Computed values

| Formula | Space group | Method | Result |
|---|---|---|---|
| orthorhombic MgRhIn$_2$ | Cmcm, No. 63 | r2SCAN | rhodium 4d density of states at the Fermi energy per eV per rhodium atom 0.39; indium 5s density of states at the Fermi energy per eV per indium atom 0.056; indium 5p density of states at the Fermi energy per eV per indium atom 0.36 |
| NbPt9Zn2 | P4/mmm | r2SCAN | niobium 4d density of states at the Fermi energy per eV per niobium atom 0.34; platinum 5d density of states at the Fermi energy per eV per platinum atom 0.75; zinc 3d density of states at the Fermi energy per eV per zinc atom 0.010 |